Calculated properties

bare W(110), reaction WOCl4 → WOCl3* + Cl* at a full inhibitor layer of aniline (bound by aniline → C6H6N* + ½ H2; 2.7 per nm²), 1.48 nm² cell, gas at 10 Pa
functional: transition-state theory on rev-vdW-DF2//r2SCAN+rVV10
remark: not checked against measurements; each molecule is taken to wait as the bound ion; from a constrained structure, not a true saddle; with estimated vibrations
log10 kr (reverse reaction, kr in s⁻¹) at 400 °C: 8.8

wz-CoO(0001) with 5.7 bridging OH nm⁻², as a model of the native oxide on cobalt, reaction O-H* + MoO2Cl2 → O-MoO2Cl* + HCl at a full inhibitor layer of butylphosphonic acid (bound by BuPO3H2 → PC4H10O3* + H*; 2.8 per nm²), in-plane cell area 1.40 nm², pressure of the gas 10 Pa
functional: transition-state theory on rev-vdW-DF2//r2SCAN+rVV10
remark: not checked against measurements; an unconfirmed saddle; its electronic state is in doubt; other bonds change too; this method nearly closes the oxide's gap; with estimated vibrations
log10 kr (reverse reaction, kr in s⁻¹) at 400 °C: 8.5

bare TiN(100), reaction Ru(tmm)(CO)3 → Ru(tmm)(CO)2* + CO* (Ru(tmm)(CO)3 = tricarbonyl(trimethylenemethane)ruthenium) at a full inhibitor layer of isopropanol (bound by iPrOH → C3H7O* + ½ H2; 5.0 per nm²), 1.78 nm² cell, gas at 10 Pa
functional: transition-state theory on rev-vdW-DF2//r2SCAN+rVV10
remark: not checked against measurements; with estimated vibrations
log10 kr (reverse reaction, kr in s⁻¹) at 250 °C: -0.2

bare molybdenum(110), reaction Mo(CO)6 → Mo(CO)5* + CO* at a full inhibitor layer of hexafluoroacetylacetone (enol) (bound by Hhfac → C5HO2F6* + ½ H2; 2.6 per nm²), less one molecule per cell,, in-plane cell area 1.54 nm², pressure of the gas 10 Pa
functional: transition-state theory on rev-vdW-DF2//r2SCAN+rVV10
remark: not checked against measurements; from a constrained structure, not a true saddle; the top may be a constrained point on the way into the layer; with estimated vibrations
log10 kr (reverse reaction, kr in s⁻¹) at 250 °C: -14.1
log10 of the reactive uptake coefficient at 250 °C: -4.3

bare copper(111), reaction [C5H9O2]* + HfCl4 → Cl* + [C5H9O2]HfCl3* at a full inhibitor layer of pivalic acid (bound by tBuCOOH → C5H9O2* + ½ H2; 3.4 per nm²), in-plane cell area 1.48 nm², pressure of the gas 10 Pa
functional: transition-state theory on optB88-vdW//r2SCAN+rVV10
remark: not checked against measurements; a chelated product may be lower; a product has no bond to the surface, and might desorb; from a constrained structure, not a true saddle; the top may be a constrained point on the way into the layer; with estimated vibrations
log10 kr (reverse reaction, kr in s⁻¹) at 250 °C: 1.5

amorphous Al2O3 with 7.2 OH per 100 Å² of surface, reaction O-H* + SiMe2(NMe2)2 → O-SiMe2(NMe2)* + HNMe2 (SiMe2(NMe2)2 = bis(dimethylamino)dimethylsilane), in-plane cell area 1.11 nm², pressure of the gas 10 Pa
functional: transition-state theory on ωB97M-V//r2SCAN+rVV10
remark: r2SCAN+rVV10 missed its lab check on sticking probabilities; one patch of a glass that a learned potential made; the slab has a lower form
log10 kr (reverse reaction, kr in s⁻¹) at 250 °C: 0.8

bare C54-TiSi2(001), reaction C5H13O2Si* → C3H7* + C2H6O2Si* at a full inhibitor layer of trimethoxy(propyl)silane (bound by Si(nPr)(OMe)3 → SiC5H13O2* + CH3O*; 1.3 per nm²), 1.57 nm² cell
functional: transition-state theory on rev-vdW-DF2//r2SCAN+rVV10
remark: r2SCAN+rVV10 missed its lab check on layers' densities and losses; other bonds change too; the products may lie far above their lowest places; the slab has a lower form; with estimated vibrations
log10 kr (reverse reaction, kr in s⁻¹) at 250 °C: 5.4

clean c-TaN(100), distorted, reaction MoCl5 → MoCl4* + Cl*, in-plane cell area 1.54 nm², pressure of the gas 10 Pa
functional: transition-state theory on rev-vdW-DF2//r2SCAN+rVV10
remark: this method missed its lab check on sticking probabilities; from a constrained structure, not a true saddle; the ideal slab's distortion is peculiar to this cell; with estimated vibrations
log10 kr (reverse reaction, kr in s⁻¹) at 250 °C: 2.2

silicon (100) surface, 2×1 dimer reconstruction, with one chlorine atom on each dimer atom, reaction Ru(PhEt)(Et-chd) → Ru(PhEt)* + Et-chd (Ru(PhEt)(Et-chd) = (1-ethyl-1,4-cyclohexadiene)(ethylbenzene)ruthenium), in-plane cell area 1.18 nm², pressure of the gas 10 Pa
functional: transition-state theory on optB88-vdW//r2SCAN+rVV10
remark: r2SCAN+rVV10 missed its lab check on sticking probabilities; a lower path may exist; a spin crossing wasn't calculated; crowded by its periodic images
log10 kr (reverse reaction, kr in s⁻¹) at 250 °C: 7.6
log10 of the reactive uptake coefficient at 250 °C: -15.1

bare ruthenium(0001), reaction [C4H10O3Si]H* + HfCp(NMe2)3 → [C4H10O3Si]Hf(C5H5)(NMe2)2* + HNMe2 (HfCp(NMe2)3 = (cyclopentadienyl)tris(dimethylamido)hafnium) at a full inhibitor layer of butyltrihydroxysilane (bound by Si(nBu)(OH)3 → SiC4H11O3* + ½ H2; 5.1 per nm²), less one molecule per cell,, in-plane cell area 1.57 nm², pressure of the gas 10 Pa
functional: transition-state theory on optB88-vdW//r2SCAN+rVV10
remark: not checked against measurements; a product has no bond to the surface, and might desorb; an unconfirmed saddle; the reference layer relaxed to a lower form; with estimated vibrations
log10 kr (reverse reaction, kr in s⁻¹) at 250 °C: 6.9

amorphous-like RuO2 layer on Ru(0001) with 3.8 surface OH per nm² (modelling Ru's native oxide), reaction C2H3O2* + H2O → AcOH + OH* at a full inhibitor layer of acetic acid (bound by AcOH + OH* → C2H3O2* + H2O; 3.8 per nm²), in-plane cell area 1.57 nm², pressure of the gas 10 Pa
functional: transition-state theory on optB88-vdW//r2SCAN+rVV10
remark: r2SCAN+rVV10 missed its lab check on layers' densities and losses; a structure isn't fully relaxed; its electronic state is in doubt; one patch of a glass that a learned potential made; other bonds change too; with estimated vibrations
log10 kr (reverse reaction, kr in s⁻¹) at 250 °C: 12.2
Arrhenius activation energy for desorption of the gaseous product at 250 °C: 0.94 eV
decadic logarithm of the rate constant for release of the gaseous product from the surface in s⁻¹ at 250 °C: 8.9

bare platinum(111), reaction Ru(cymene)(chd) → Ru(chd)* + cymene* (Ru(cymene)(chd) = (1,3-cyclohexadiene)(p-cymene)ruthenium), in-plane cell area 1.07 nm², pressure of the gas 10 Pa
functional: transition-state theory on rev-vdW-DF2//r2SCAN+rVV10
remark: this method missed its lab check on sticking probabilities; from a constrained structure, not a true saddle; its electronic state is in doubt; with estimated vibrations
log10 kr (reverse reaction, kr in s⁻¹) at 250 °C: 5.0

amorphous Si3N4 with 4.3 NH2 and 4.3 NH per nm², reaction N-H* + Ru(EtCp)(dmpd) → N-Ru(dmpd)* + EtCpH (Ru(EtCp)(dmpd) = (2,4-dimethylpentadienyl)(ethylcyclopentadienyl)ruthenium) at a full inhibitor layer of acetic acid (bound by AcOH + NH2* → C2H3O2* + NH3; 4.3 per nm²), less one molecule per cell,, 1.16 nm² cell, gas at 10 Pa
functional: transition-state theory on r2SCAN+rVV10
remark: not checked against measurements; a spectator ligand has slipped on or left its metal; its edge-sharing tetrahedra may be unusually reactive; one patch of a glass that a learned potential made; the slab has a lower form; with estimated vibrations
log10 kr (reverse reaction, kr in s⁻¹) at 250 °C: 9.3

bare cobalt(0001), reaction Ru(acac)3 → C15H20O6Ru* + H* (by C-H scission; Ru(acac)3 = tris(acetylacetonato)ruthenium), in-plane cell area 1.47 nm², pressure of the gas 10 Pa
functional: transition-state theory on optB88-vdW//r2SCAN+rVV10
remark: r2SCAN+rVV10 missed its lab check on sticking probabilities; a higher saddle may lie on the way; with estimated vibrations
log10 kr (reverse reaction, kr in s⁻¹) at 250 °C: 7.2
log10 of the reactive uptake coefficient at 250 °C: 0.0

bare iridium(111), reaction Ru(EtCp)2 → Ru(EtCp)* + EtCp* (Ru(EtCp)2 = bis(ethylcyclopentadienyl)ruthenium) at a full inhibitor layer of aniline (bound by aniline → aniline*; 1.3 per nm²), less one molecule per cell,, in-plane cell area 1.59 nm², pressure of the gas 10 Pa
functional: transition-state theory on optB88-vdW//r2SCAN+rVV10
remark: not checked against measurements; from a constrained structure, not a true saddle; with estimated vibrations
log10 kr (reverse reaction, kr in s⁻¹) at 250 °C: 4.2
log10 of the reactive uptake coefficient at 250 °C: 0.0

OH-terminated hexagonal La2O3(0001) at a coverage of 10.0 OH nm⁻², reaction O-H* + HfCp(NMe2)3 → O-Hf(C5H5)(NMe2)2* + HNMe2 (HfCp(NMe2)3 = (cyclopentadienyl)tris(dimethylamido)hafnium), in-plane cell area 1.20 nm², pressure of the gas 10 Pa
functional: transition-state theory on r2SCAN+rVV10
remark: this method missed its lab check on sticking probabilities; the slab has a lower form; the surface has many forms, and lower ones may exist
log10 kr (reverse reaction, kr in s⁻¹) at 250 °C: 5.4
log10 of the reactive uptake coefficient at 250 °C: 0.0

amorphous MoO3 with 4.1 OH/nm² (model of the native oxide on Mo), reaction [C2H5O]* + MoO2Cl2 → Cl* + [C2H5O]MoO2Cl at a full inhibitor layer of ethanol (bound by EtOH + OH* → C2H5O* + H2O; 3.4 per nm²), less one molecule per cell,, in-plane cell area 1.46 nm², pressure of the gas 10 Pa
functional: transition-state theory on optB88-vdW//r2SCAN+rVV10
remark: not checked against measurements; from a constrained structure, not a true saddle; in the adsorbed product the ligand only bridges to the surface; one patch of a glass that a learned potential made; the constraint may raise the top; the products lie above the transition state; with estimated vibrations
log10 kr (reverse reaction, kr in s⁻¹) at 400 °C: 10.8

amorphous WO3 with 4.1 OH per nm² (a model of tungsten's native oxide), carrying the product of O-H* + Ru(cymene)(chd) → O-Ru(chd)(cymene·H)*, reaction Ru(chd)(cymene·H)* + H2 → RuH(chd)* + cymene·H2 (with further changes of bonds), in-plane cell area 1.46 nm², pressure of the gas 10 Pa
functional: transition-state theory on optB88-vdW//r2SCAN+rVV10
remark: not checked against measurements; a lower path may exist; one patch of a glass that a learned potential made; other bonds change too
log10 kr (reverse reaction, kr in s⁻¹) at 250 °C: 4.8

bare (010) surface plane of NiSi (Pnma indexing, shortest cell edge along b), reaction C5H14NSi* → CH2* + C4H12NSi* at a full inhibitor layer of (dimethylamino)trimethylsilane (bound by SiMe3(NMe2) → SiC5H14N* + ½ H2; 0.9 per nm²), simulation cell cross-section 1.13 nm²
functional: transition-state theory on optB88-vdW//r2SCAN+rVV10
remark: r2SCAN+rVV10 missed its lab check on layers' densities and losses; the products may lie far above their lowest places; the slab has a lower form; with estimated vibrations
log10 kr (reverse reaction, kr in s⁻¹) at 250 °C: 4.5

clean CoSi2(111) terminated by a Si-Co-Si trilayer, reaction MoCl5 → MoCl4* + Cl* at a full inhibitor layer of aniline (bound by aniline → C6H6N* + H*; 3.6 per nm²), in-plane cell area 1.10 nm², pressure of the gas 10 Pa
functional: transition-state theory on rev-vdW-DF2//r2SCAN+rVV10
remark: not checked against measurements; an unconfirmed saddle; with estimated vibrations
log10 kr (reverse reaction, kr in s⁻¹) at 400 °C: 4.8

GaN(0001) with every outermost Ga atom capped, 75% by OH and 25% by H2O, reaction O-H* + Hf(NMe2)4 → O-Hf(NMe2)3* + HNMe2 (with further changes of bonds; Hf(NMe2)4 = tetrakis(dimethylamido)hafnium), in-plane cell area 1.05 nm², pressure of the gas 10 Pa
functional: transition-state theory on optB88-vdW//r2SCAN+rVV10
remark: r2SCAN+rVV10 missed its lab check on sticking probabilities; a lower path may exist; a lower, reacted state exists; other bonds change too; the polar slab has an unscreened field; the slab has a lower form
log10 kr (reverse reaction, kr in s⁻¹) at 250 °C: 0.1

bare rhodium(111), reaction MoCl5 → MoCl4* + Cl* at a full inhibitor layer of butanethiol (bound by BuSH → C4H9S* + ½ H2; 7.0 per nm²), less one molecule per cell,, in-plane cell area 0.99 nm², pressure of the gas 10 Pa
functional: transition-state theory on r2SCAN+rVV10
remark: not checked against measurements; an inhibitor lifts off the surface, over an unknown barrier; each molecule is taken to wait as the bound ion; from a constrained structure, not a true saddle; includes a rearrangement of the surface; r2SCAN+rVV10's magnetism here may be an artefact; the inhibitors move aside, over an unknown barrier; the reference layer relaxed to a lower form; the top may be a constrained point on the way into the layer; with estimated vibrations
log10 kr (reverse reaction, kr in s⁻¹) at 400 °C: -8.5
log10 of the reactive uptake coefficient at 400 °C: -18.6

amorphous HfO2 with 6.7 OH per 100 Å² of surface, reaction HfCl4 → HfCl3* + Cl* at a full inhibitor layer of benzotriazole (bound by benzotriazole + OH* → C6H4N3* + H2O; 4.2 per nm²), less one molecule per cell,, in-plane cell area 1.19 nm², pressure of the gas 10 Pa
functional: transition-state theory on rev-vdW-DF2//r2SCAN+rVV10
remark: not checked against measurements; from a constrained structure, not a true saddle; one patch of a glass that a learned potential made; other bonds change too; the top may be a constrained point on the way into the layer; with estimated vibrations
log10 kr (reverse reaction, kr in s⁻¹) at 250 °C: 5.2

dried a-SiO2 with strained, exposed Si sites and 1.4 free OH/nm², reaction Ru(EtCp)2 → RuC14H17* + H* (Ru(EtCp)2 = bis(ethylcyclopentadienyl)ruthenium) at a full inhibitor layer of aniline (bound by aniline → C6H6N* + H*; 1.4 per nm²), less one molecule per cell,, in-plane cell area 1.45 nm², pressure of the gas 10 Pa
functional: transition-state theory on ωB97M-V//r2SCAN+rVV10
remark: not checked against measurements; an unconfirmed saddle; one patch of a glass that a learned potential made; the slab has a lower form; with estimated vibrations
log10 kr (reverse reaction, kr in s⁻¹) at 250 °C: -5.3
log10 of the reactive uptake coefficient at 250 °C: -5.8